Calculated properties

Calculations on AgC3O3N2H3S [P21/c] with r2SCAN+D4 yield a density of 3.03 g/cm³ and an energy above competing phases of 281 meV/atom.
With r2SCAN+rVV10, we obtain for Al4 Ge1 Te4 [I-4] a density of 4.36 g/cm³, an energy above competing phases of -41 meV/atom and a cohesive energy of 3.67 eV/atom.